1. trigonal TiV2O4 in No. 164: r2SCAN+U incompressibility 119 GPa
2. orthorhombic Li7Fe4Co4As8 in No. 25: r²SCAN incompressibility 43 GPa
3. tetragonal W5Be4B2 in No. 139: r²SCAN incompressibility 242 GPa
4. rhombohedral CuVO3 in No. 161: r²SCAN incompressibility 155 GPa
5. cubic Bi2Mg9Te6 in No. 199: r2SCAN+rVV10 incompressibility 26 GPa
6. cubic Fe3Pd4Al8 in No. 221: r²SCAN incompressibility 139 GPa
7. monoclinic WO2 (tungsten(IV) oxide) in No. 14: r2SCAN+U incompressibility 150 GPa
8. chalcopyrite silver selenogallate: r²SCAN incompressibility 58 GPa [measured: bulk modulus = 59.8 GPa (chalcopyrite)]